Relaxed structures from a DFT study of S on Sb's site at the Ga core of the 90° Shockley partial in GaSb (F-43m)

They can include metastable forms and reference structures, such as a clean host or a free molecule. Learned potentials proposed many of the starting structures, and made any amorphous part.

The defect in the dipole's cell (Ga288SSb287, charge +1), relaxed in r2SCAN:
576
Lattice="21.2393 -21.3152 0.0118 23.7565 21.3152 -0.032 0 0 17.3492" pbc="T T T"
Sb 22.125 -18.205 0.013
Ga 24.602 -17.308 0.012
Sb 24.489 -14.652 0.008
Sb 16.975 -14.636 0.01
Ga 19.485 -13.746 0.013
Ga 26.953 -13.718 0.002
Sb 11.881 -11.097 0.02
Sb 19.444 -11.083 0.009
Sb 26.92 -11.077 -0.001
Ga 21.954 -10.206 0.006
Sb 29.427 -7.565 -0.005
Sb 21.985 -7.545 0.006
Ga 24.492 -6.657 0.002
Ga 31.919 -6.708 0.017
Ga 9.302 -6.627 0.016
Ga 16.979 -6.645 -0.002
Sb 31.967 -4.057 0.016
Sb 9.207 -3.963 0.018
Sb 24.611 -3.996 0.002
Ga 4.145 -3.107 0.018
Ga 19.662 -3.11 -0.002
Ga 27.121 -3.099 -0.006
Sb 20.017 -0.463 -0.003
Ga 1.229 0.451 0.035
Sb 22.84 3.099 -0.003
Sb 38.352 3.063 0.005
S 15.49 3.284 0.011
Ga 17.828 4.021 0.012
Ga 25.369 4.012 -0.004
Ga 40.849 4.019 -0.01
Sb 33.096 6.603 0.023
Sb 18.018 6.663 0.01
Sb 25.496 6.667 -0.002
Ga 20.529 7.53 -0.001
Ga 28.02 7.547 0.002
Ga 35.628 7.522 -0.006
Sb 13.126 10.192 -0.016
Sb 20.555 10.186 0.003
Sb 28.06 10.21 -0.001
Ga 15.61 11.053 0.026
Ga 23.046 11.093 -0.007
Ga 30.579 11.095 0.012
Sb 23.016 13.752 -0.01
Sb 30.553 13.765 -0.005
Ga 18.055 14.576 -0.015
Ga 25.509 14.649 -0.012
Sb 25.406 17.308 -0.019
Ga 20.404 18.184 -0.016
Sb 3.771 -0.451 0.1
Ga 8.617 0.428 0.083
Ga 33.071 3.909 0.069
Sb 15.583 13.687 0.068
Ga 34.466 -3.262 0.189
Ga 14.926 0.815 0.312
Sb 34.986 -0.683 0.696
Ga 12.632 0.728 1.33
Sb 37.625 -0.656 1.919
Sb 13.227 -3.867 1.998
Sb 11.9 3.202 1.986
Sb 30.625 -11.095 2.145
Ga 13.172 -6.557 2.093
Ga 15.845 -3.02 2.116
Sb 31.104 -0.502 2.122
Ga 26.279 0.458 2.093
Ga 42.514 0.473 2.14
Ga 21.595 4.004 2.139
Ga 7.034 4.056 2.125
Ga 14.345 4.112 2.056
Sb 14.385 6.733 2.131
Ga 9.409 7.596 2.098
Sb 21.654 17.289 2.15
Ga 24.122 18.195 2.148
Sb 18.392 -18.191 2.179
Ga 20.882 -17.291 2.183
Sb 20.753 -14.638 2.177
Sb 28.187 -14.622 2.154
Ga 15.659 -13.795 2.18
Ga 23.247 -13.755 2.174
Sb 15.651 -11.106 2.171
Sb 23.202 -11.1 2.171
Ga 33.125 -10.289 2.164
Ga 10.622 -10.165 2.193
Ga 18.175 -10.204 2.18
Ga 25.69 -10.203 2.172
Sb 33.115 -7.664 2.168
Sb 25.715 -7.552 2.17
Sb 10.633 -7.467 2.179
Sb 18.21 -7.528 2.184
Ga 20.741 -6.658 2.177
Ga 28.209 -6.675 2.162
Sb 5.452 -3.971 2.195
Sb 20.867 -3.995 2.183
Sb 28.302 -4.019 2.163
Ga 38.005 -3.271 2.168
Ga 30.798 -3.161 2.187
Ga 23.394 -3.096 2.168
Ga 7.959 -3.026 2.229
Sb 16.403 -0.386 2.197
Sb 23.729 -0.447 2.151
Ga 18.906 0.433 2.196
Ga 5.083 0.455 2.249
Sb 4.6 3.099 2.171
Sb 19.076 3.089 2.157
Sb 26.625 3.105 2.151
Ga 36.936 3.86 2.168
Ga 29.2 3.966 2.161
Sb 29.292 6.64 2.162
Sb 36.885 6.569 2.156
Sb 21.753 6.654 2.168
Ga 31.839 7.503 2.206
Ga 16.859 7.585 2.185
Ga 24.256 7.561 2.164
Sb 16.857 10.209 2.191
Sb 24.298 10.219 2.165
Sb 31.866 10.199 2.178
Ga 19.335 11.092 2.172
Ga 26.805 11.114 2.164
Sb 19.292 13.736 2.169
Sb 26.784 13.776 2.16
Ga 21.766 14.637 2.16
Ga 29.293 14.68 2.167
Sb 23.776 20.853 2.159
Ga 35.588 -6.814 2.278
Sb 34.286 3.009 2.292
Sb 35.561 -4.185 2.377
Sb 7.676 -0.363 2.412
Ga 33.548 0.443 2.612
Sb 12.687 -0.365 3.846
Ga 12.076 -2.967 4.21
Sb 41.229 -0.464 4.246
Ga 29.871 0.443 4.242
Ga 38.654 0.452 4.202
Sb 15.456 3.086 4.245
Ga 10.7 4.125 4.229
Sb 10.657 6.745 4.248
Sb 24.483 -14.655 4.344
Sb 16.972 -14.65 4.343
Ga 19.484 -13.758 4.344
Ga 26.959 -13.766 4.338
Sb 19.447 -11.096 4.342
Sb 26.906 -11.121 4.336
Ga 29.387 -10.252 4.321
Ga 14.394 -10.159 4.329
Ga 21.957 -10.215 4.34
Sb 21.989 -7.556 4.339
Sb 29.381 -7.621 4.331
Sb 14.41 -7.464 4.301
Ga 31.881 -6.854 4.336
Ga 24.491 -6.659 4.337
Ga 16.95 -6.589 4.342
Sb 31.881 -4.237 4.332
Sb 24.609 -4.003 4.332
Sb 17.035 -3.908 4.347
Ga 19.617 -3.084 4.344
Ga 27.114 -3.11 4.329
Sb 27.382 -0.455 4.303
Ga 1.25 0.46 4.328
Sb 22.827 3.107 4.313
Sb 38.321 3.096 4.321
Sb 8.235 3.222 4.311
Ga 17.928 3.992 4.348
Ga 25.365 4.006 4.312
Ga 40.847 4.005 4.309
Sb 18.038 6.643 4.345
Sb 25.507 6.669 4.326
Ga 20.526 7.538 4.338
Ga 35.628 7.507 4.336
Ga 13.142 7.56 4.319
Ga 28.034 7.56 4.325
Sb 13.132 10.191 4.326
Sb 20.561 10.187 4.335
Sb 28.085 10.234 4.326
Ga 23.047 11.095 4.335
Ga 30.609 11.143 4.336
Sb 23.012 13.75 4.33
Sb 30.619 13.833 4.327
Ga 18.055 14.595 4.348
Ga 25.502 14.642 4.326
Sb 25.386 17.297 4.319
Ga 20.411 18.2 4.314
Sb 22.133 -18.201 4.351
Ga 24.609 -17.304 4.353
Sb 11.882 -11.107 4.354
Ga 9.388 -6.5 4.356
Sb 39.218 -4.072 4.362
Sb 9.413 -3.787 4.356
Ga 4.114 -3.117 4.352
Sb 3.759 -0.458 4.352
Sb 19.987 -0.439 4.42
Ga 15.171 0.418 4.379
Ga 22.534 0.455 4.353
Sb 30.429 3.06 4.358
Sb 33.09 6.593 4.406
Ga 15.62 11.035 4.37
Sb 15.603 13.659 4.408
Ga 34.289 -3.29 4.543
Ga 33.053 3.897 4.467
Ga 8.791 0.65 4.685
Sb 33.8 -0.697 5.068
Ga 11.076 0.645 5.678
Sb 31.149 -0.675 6.264
Sb 37.666 -0.505 6.434
Ga 42.495 0.457 6.421
Sb 11.826 3.131 6.371
Ga 14.301 4.007 6.443
Ga 9.43 7.577 6.444
Sb 18.367 -18.203 6.515
Ga 20.866 -17.304 6.52
Sb 20.742 -14.647 6.519
Sb 28.194 -14.617 6.518
Ga 23.239 -13.767 6.517
Ga 15.705 -13.742 6.51
Sb 15.674 -11.07 6.494
Sb 23.191 -11.11 6.514
Sb 30.634 -11.105 6.485
Ga 33.127 -10.274 6.51
Ga 10.621 -10.169 6.521
Ga 18.193 -10.186 6.504
Ga 25.681 -10.221 6.505
Sb 25.697 -7.571 6.508
Sb 33.115 -7.645 6.525
Sb 10.633 -7.472 6.521
Sb 18.224 -7.52 6.495
Ga 20.752 -6.655 6.504
Ga 28.19 -6.713 6.503
Ga 13.165 -6.548 6.487
Sb 28.252 -4.069 6.506
Sb 5.43 -4.004 6.509
Sb 20.874 -3.997 6.498
Sb 13.213 -3.853 6.472
Ga 30.744 -3.278 6.483
Ga 37.963 -3.17 6.51
Ga 23.401 -3.098 6.5
Ga 7.924 -3.05 6.505
Sb 23.748 -0.45 6.511
Ga 26.255 0.479 6.491
Sb 4.614 3.114 6.506
Sb 19.124 3.089 6.513
Sb 26.596 3.123 6.494
Ga 21.632 3.992 6.498
Ga 29.153 4.004 6.491
Ga 37.039 3.989 6.528
Ga 7.064 4.064 6.512
Sb 14.338 6.65 6.483
Sb 21.757 6.651 6.504
Sb 29.275 6.668 6.504
Sb 36.95 6.657 6.502
Ga 16.82 7.53 6.514
Ga 24.26 7.55 6.497
Ga 31.814 7.544 6.54
Sb 16.846 10.169 6.534
Sb 24.301 10.208 6.499
Sb 31.857 10.225 6.514
Ga 19.328 11.062 6.504
Ga 26.806 11.097 6.497
Sb 19.301 13.706 6.501
Sb 26.776 13.759 6.492
Ga 21.765 14.645 6.496
Ga 29.281 14.653 6.491
Sb 21.658 17.302 6.488
Ga 24.13 18.208 6.488
Sb 23.805 20.87 6.465
Ga 35.596 -6.804 6.581
Sb 35.567 -4.174 6.649
Ga 15.806 -3.003 6.553
Sb 7.338 -0.434 6.612
Ga 18.676 0.449 6.58
Ga 4.859 0.452 6.558
Sb 34.516 3.061 6.638
Sb 16.075 -0.345 6.733
Ga 35.238 0.489 6.946
Sb 11.076 -0.416 8.191
Ga 11.709 -3.008 8.547
Ga 30.132 0.449 8.544
Sb 14.441 -7.511 8.635
Sb 27.545 -0.454 8.595
Sb 41.388 -0.466 8.627
Ga 38.904 0.435 8.554
Sb 30.455 3.092 8.637
Ga 10.693 4.086 8.561
Sb 10.651 6.71 8.608
Ga 13.132 7.551 8.649
Sb 22.137 -18.203 8.688
Ga 24.618 -17.308 8.688
Sb 24.496 -14.653 8.684
Sb 16.975 -14.635 8.685
Ga 19.483 -13.74 8.688
Ga 26.963 -13.723 8.678
Sb 11.879 -11.096 8.694
Sb 19.44 -11.075 8.684
Sb 26.925 -11.082 8.675
Ga 14.403 -10.191 8.665
Ga 21.953 -10.202 8.681
Ga 29.417 -10.215 8.657
Sb 29.429 -7.57 8.671
Sb 21.981 -7.542 8.681
Ga 24.489 -6.653 8.677
Ga 31.925 -6.723 8.691
Ga 9.303 -6.623 8.69
Ga 16.98 -6.642 8.673
Sb 31.97 -4.068 8.69
Sb 39.209 -4.101 8.654
Sb 9.212 -3.958 8.691
Sb 17.101 -3.98 8.668
Sb 24.605 -3.992 8.677
Ga 4.151 -3.101 8.692
Ga 19.653 -3.108 8.674
Ga 27.116 -3.096 8.668
Sb 20.012 -0.461 8.672
Ga 8.608 0.427 8.749
Ga 1.234 0.451 8.711
Ga 22.524 0.458 8.657
Sb 8.279 3.104 8.659
Sb 22.848 3.104 8.672
Sb 38.352 3.063 8.68
Sb 15.517 3.235 8.673
Ga 33.062 3.91 8.744
Ga 25.372 4.013 8.671
Ga 40.85 4.02 8.665
Ga 17.992 4.06 8.676
Sb 33.093 6.604 8.698
Sb 18.069 6.69 8.681
Sb 25.496 6.669 8.673
Ga 28.019 7.548 8.677
Ga 35.625 7.523 8.668
Ga 20.552 7.57 8.673
Sb 13.13 10.175 8.658
Sb 20.576 10.214 8.677
Sb 28.062 10.211 8.673
Ga 15.61 11.047 8.7
Ga 23.063 11.112 8.667
Ga 30.579 11.097 8.687
Sb 15.585 13.682 8.742
Sb 23.025 13.767 8.665
Sb 30.555 13.766 8.67
Ga 18.055 14.575 8.66
Ga 25.517 14.658 8.663
Sb 25.411 17.315 8.656
Ga 20.404 18.183 8.659
Sb 3.778 -0.446 8.776
Ga 34.466 -3.265 8.864
Ga 14.95 0.677 9.005
Sb 34.985 -0.685 9.37
Ga 12.664 0.652 10.004
Sb 37.624 -0.658 10.593
Sb 13.225 -3.862 10.672
Sb 11.887 3.141 10.699
Sb 20.755 -14.637 10.85
Sb 28.197 -14.627 10.832
Ga 23.249 -13.755 10.847
Sb 15.65 -11.102 10.844
Sb 23.202 -11.099 10.844
Sb 30.633 -11.108 10.823
Ga 33.135 -10.309 10.844
Ga 25.692 -10.204 10.844
Sb 33.12 -7.68 10.846
Sb 25.715 -7.552 10.842
Ga 28.208 -6.674 10.834
Ga 13.171 -6.551 10.767
Sb 28.301 -4.018 10.835
Ga 38.005 -3.273 10.843
Ga 23.388 -3.091 10.844
Ga 15.851 -3.043 10.816
Sb 31.103 -0.504 10.793
Sb 23.724 -0.441 10.827
Ga 26.274 0.461 10.769
Ga 42.516 0.473 10.815
Sb 19.147 3.1 10.842
Sb 26.614 3.108 10.836
Ga 36.933 3.86 10.841
Ga 21.64 4.005 10.844
Ga 29.191 3.966 10.84
Ga 7.058 4.052 10.808
Ga 14.286 4.147 10.827
Sb 29.289 6.641 10.838
Sb 36.884 6.57 10.83
Sb 21.762 6.659 10.841
Sb 14.359 6.752 10.844
Ga 9.424 7.58 10.776
Ga 16.85 7.566 10.847
Ga 24.26 7.565 10.842
Sb 24.304 10.223 10.84
Ga 19.333 11.091 10.844
Ga 26.809 11.117 10.84
Sb 19.292 13.735 10.844
Sb 26.788 13.779 10.835
Ga 21.766 14.638 10.835
Ga 29.296 14.682 10.841
Sb 21.655 17.29 10.825
Ga 24.123 18.196 10.822
Sb 23.779 20.854 10.835
Sb 18.395 -18.191 10.852
Ga 20.886 -17.29 10.854
Ga 15.657 -13.792 10.853
Ga 10.621 -10.165 10.867
Ga 18.172 -10.196 10.858
Sb 10.633 -7.467 10.853
Sb 18.205 -7.519 10.867
Ga 20.737 -6.655 10.853
Sb 5.457 -3.968 10.87
Sb 20.86 -3.991 10.86
Ga 30.798 -3.163 10.858
Ga 7.965 -3.024 10.904
Sb 16.417 -0.428 10.904
Ga 18.907 0.446 10.873
Ga 5.092 0.456 10.927
Sb 4.618 3.101 10.851
Ga 31.836 7.503 10.881
Sb 16.857 10.195 10.863
Sb 31.865 10.199 10.853
Ga 35.589 -6.818 10.952
Sb 34.283 3.009 10.965
Sb 35.561 -4.188 11.052
Sb 7.686 -0.36 11.089
Ga 33.547 0.443 11.284
Sb 12.675 -0.387 12.538
Ga 12.075 -2.982 12.897
Sb 41.229 -0.464 12.919
Ga 29.872 0.443 12.914
Ga 38.654 0.452 12.875
Ga 10.724 4.093 12.916
Sb 10.662 6.72 12.935
Sb 22.134 -18.202 13.024
Ga 24.61 -17.304 13.025
Sb 24.484 -14.656 13.017
Sb 16.972 -14.649 13.016
Ga 19.483 -13.758 13.017
Ga 26.96 -13.767 13.011
Sb 11.881 -11.107 13.028
Sb 19.447 -11.096 13.015
Sb 26.907 -11.122 13.009
Ga 29.387 -10.252 12.991
Ga 14.393 -10.157 13.004
Ga 21.956 -10.215 13.013
Sb 21.989 -7.556 13.012
Sb 29.381 -7.621 13.002
Sb 14.409 -7.461 12.976
Ga 31.881 -6.854 13.006
Ga 24.491 -6.659 13.009
Ga 16.949 -6.587 13.036
Ga 9.386 -6.504 13.031
Sb 31.882 -4.238 13.003
Sb 39.218 -4.074 13.037
Sb 24.609 -4.003 13.004
Sb 9.412 -3.793 13.033
Ga 4.116 -3.117 13.026
Ga 19.615 -3.083 13.026
Ga 27.114 -3.109 13.001
Sb 3.765 -0.458 13.029
Sb 27.383 -0.455 12.976
Ga 1.255 0.46 13.004
Ga 22.537 0.456 13.036
Sb 15.449 3.088 12.994
Sb 22.824 3.109 13.031
Sb 30.429 3.06 13.032
Sb 38.321 3.096 12.993
Sb 8.245 3.227 13.016
Ga 17.924 3.991 12.996
Ga 25.363 4.007 13.011
Ga 40.846 4.006 12.98
Sb 18.035 6.641 13.014
Sb 25.506 6.669 13.005
Ga 20.524 7.537 13.006
Ga 35.628 7.507 13.01
Ga 13.137 7.56 13.022
Ga 28.033 7.56 13.003
Sb 13.13 10.191 13.03
Sb 20.56 10.187 13.007
Sb 28.084 10.233 13.003
Ga 15.619 11.031 13.04
Ga 23.046 11.094 13.008
Ga 30.608 11.142 13.012
Sb 23.011 13.75 13.005
Sb 30.619 13.831 13.003
Ga 18.055 14.594 13.023
Ga 25.502 14.642 13
Sb 25.387 17.297 12.993
Ga 20.411 18.199 12.989
Sb 17.031 -3.904 13.054
Sb 19.991 -0.438 13.094
Ga 15.158 0.418 13.051
Ga 33.053 3.897 13.141
Sb 33.09 6.593 13.081
Sb 15.603 13.657 13.083
Ga 34.29 -3.29 13.216
Ga 8.791 0.654 13.37
Sb 33.8 -0.696 13.741
Ga 11.076 0.625 14.369
Sb 31.15 -0.675 14.935
Sb 37.666 -0.504 15.108
Ga 42.494 0.457 15.094
Sb 11.855 3.106 15.095
Ga 9.422 7.582 15.109
Sb 23.803 20.868 15.138
Sb 18.364 -18.203 15.187
Ga 20.863 -17.306 15.191
Sb 20.741 -14.649 15.191
Sb 28.188 -14.614 15.196
Ga 23.237 -13.767 15.188
Ga 15.706 -13.743 15.184
Sb 15.675 -11.071 15.167
Sb 23.19 -11.111 15.186
Sb 30.629 -11.1 15.157
Ga 33.117 -10.255 15.193
Ga 10.623 -10.17 15.197
Ga 18.195 -10.193 15.181
Ga 25.679 -10.22 15.176
Sb 25.697 -7.572 15.18
Sb 33.111 -7.63 15.203
Sb 10.633 -7.473 15.196
Sb 18.229 -7.528 15.175
Ga 20.755 -6.658 15.179
Ga 28.19 -6.712 15.174
Ga 13.169 -6.554 15.166
Sb 28.253 -4.069 15.177
Sb 5.428 -4.006 15.184
Sb 20.88 -4.001 15.173
Sb 13.209 -3.859 15.158
Ga 30.743 -3.276 15.153
Ga 37.963 -3.169 15.184
Ga 7.923 -3.056 15.181
Ga 23.407 -3.102 15.175
Sb 23.755 -0.455 15.187
Ga 4.863 0.45 15.238
Ga 26.261 0.476 15.168
Sb 4.602 3.112 15.185
Sb 19.043 3.09 15.205
Sb 26.607 3.12 15.179
Ga 14.341 3.985 15.218
Ga 21.581 3.995 15.205
Ga 29.161 4.004 15.171
Ga 37.041 3.989 15.201
Ga 7.046 4.067 15.195
Sb 14.352 6.637 15.201
Sb 21.746 6.648 15.177
Sb 29.278 6.667 15.18
Sb 36.951 6.657 15.176
Ga 16.824 7.539 15.18
Ga 24.255 7.546 15.174
Ga 31.816 7.544 15.216
Sb 16.843 10.175 15.207
Sb 24.295 10.204 15.174
Sb 31.858 10.225 15.19
Ga 19.328 11.059 15.178
Ga 26.803 11.094 15.173
Sb 19.3 13.703 15.176
Sb 26.773 13.756 15.167
Ga 21.763 14.642 15.171
Ga 29.279 14.65 15.166
Sb 21.657 17.301 15.163
Ga 24.129 18.206 15.162
Ga 35.596 -6.802 15.254
Sb 35.567 -4.172 15.323
Ga 15.791 -2.976 15.261
Sb 7.346 -0.438 15.296
Ga 18.685 0.446 15.254
Sb 34.519 3.061 15.31
Sb 16.077 -0.288 15.415
Ga 35.238 0.489 15.619
Sb 11.092 -0.425 16.88
Ga 11.707 -3.022 17.234
Ga 30.137 0.447 17.219
Ga 38.904 0.436 17.227
Ga 10.665 4.115 17.218
Ga 14.405 -10.196 17.341
Ga 29.41 -10.208 17.328
Sb 14.443 -7.517 17.311
Sb 39.208 -4.1 17.329
Sb 17.109 -3.979 17.343
Sb 27.551 -0.459 17.27
Sb 41.388 -0.466 17.3
Ga 22.529 0.452 17.331
Sb 8.267 3.104 17.336
Sb 30.467 3.09 17.311
Sb 10.641 6.732 17.279
Ga 13.123 7.571 17.329
